When tetragonal LiSi$_{2}$B (P4$_{2}$/nmc) is calculated with GGA-PBEsol, the bulk modulus is 108 GPa. We ran r²SCAN+U on orthorhombic Li$_{2}$Mn$_{2}$(SO$_{4}$)$_{3}$ (Pbcn) and found that its bulk modulus is 72 GPa. When monoclinic Ca$_{2}$TaVO$_{6}$ (P2$_{1}$/c) is calculated with r²SCAN, the bulk modulus is 181 GPa. When monoclinic In$_{2}$Cr$_{2}$O$_{7}$ (C2/m) is calculated with r²SCAN+U, the bulk modulus is 150 GPa. We ran r²SCAN+rVV10 on hexagonal ordered ThTe$_{0.5}$S$_{0.5}$ (P6$_{3}$/mmc) and found that its bulk modulus is 97 GPa. When monoclinic FeInO$_{3}$ (C2/m) is calculated with r²SCAN, the bulk modulus is 140 GPa. We ran r²SCAN on LiCa2CuSeS2 (R-3m) and found that its bulk modulus is 60 GPa. We ran r²SCAN on trigonal Li$_{2}$NbN$_{2}$F (P$\bar{3}$m1) and found that its bulk modulus is 120 GPa. When trigonal Cd$_{4}$Sb$_{2}$O$_{9}$ (P$\bar{3}$c1) is calculated with r²SCAN, the bulk modulus is 144 GPa. We ran r²SCAN on trigonal LaAlSi$_{2}$ (P$\bar{3}$m1) and found that its bulk modulus is 79 GPa. We ran GGA-PBEsol on FeNiSi (Pnma) and found that its bulk modulus is 227 GPa. We ran r²SCAN+U+rVV10 on monoclinic LiNi$_{3}$O$_{6}$ (C2/m) and found that its bulk modulus is 88 GPa. When rhombohedral CdAlSbTe (R3m) is calculated with r²SCAN+rVV10, the bulk modulus is 49 GPa. We ran r²SCAN on orthorhombic Y$_{2}$Cu$_{3}$ (Cmcm) and found that its bulk modulus is 77 GPa. When LiCuO2 (C2/m) is calculated with r²SCAN+U+rVV10, the bulk modulus is 97 GPa. When cubic Mn$_{2}$Sc$_{2}$O$_{7}$ (Fd$\bar{3}$m) is calculated with r²SCAN, the bulk modulus is 230 GPa. When Sc3Ni8Zn5 (Pm-3m) is calculated with r²SCAN, the bulk modulus is 143 GPa. We ran r²SCAN on VMnRu2 (Fm-3m) and found that its bulk modulus is 239 GPa. We ran r²SCAN on cubic MnCo$_{20}$Al$_{2}$B$_{7}$ (Fm$\bar{3}$m) and found that its bulk modulus is 240 GPa. We ran r²SCAN+rVV10 on monoclinic copper diphosphide (P2$_{1}$/c) and found that its bulk modulus is 103 GPa. When In2CrTe4 (P-3m1) is calculated with r²SCAN+rVV10, the bulk modulus is 28 GPa. We ran r²SCAN+U on orthorhombic NaFe$_{3}$O$_{5}$ (Pnnm) and found that its bulk modulus is 133 GPa. When rhombohedral zinc tellurite (R$\bar{3}$) is calculated with r²SCAN+rVV10, the bulk modulus is 41 GPa. We ran r²SCAN+U on rhombohedral LuFeO$_{3}$ (R3c) and found that its bulk modulus is 165 GPa.